DFT results

At the RPBE//r²SCAN+rVV10 level, the reaction Al(dmae)3* → Al vacancy + Al(dmae)3(g) (dmae = 2-dimethylaminoethoxide) at a top Al atom (originally bonded to 5 F) on α-AlF3(01-12) at its fivefold site (1.92 nm² cell) (remark: not checked against measurements; a state may be metastable; crowded by its periodic images) shows an etch product desorption energy of 0.59 eV.

At the r²SCAN+rVV10 level, the reaction Hf(Me2amd)2* + 2 F* → Hf vacancy + HfF2(Me2amd)2(g) (Me2amd = N,N'-dimethylacetamidinate) at a top Hf atom (originally bonded to 6 F; already out on the surface, 6.3 Å from its lattice site) on m-HfO2(-111) fluorinated to 18.3 F per nm² (for a reconstructed variant of the surface, lateral cell area 1.31 nm²) (remark: not checked against measurements; includes a rearrangement of the surface; the surface has many rebuilt forms, and lower ones may exist; the surface is metastable, as it has a lower form) shows an etch product desorption energy of 3.99 eV.